Simulation summary

We ran WC on monoclinic ordered YSi$_{0.75}$Ge$_{0.25}$ in Cm and found that its mean density of states in a window of roughly ±0.4 eV centred on E$_F$ is 0.542 states/eV per atom. We ran LDA on Hf3TaNb2Au2 in I4mm and found that its mean density of states in a window of roughly ±0.4 eV centred on E$_F$ is 0.941 states/eV per atom.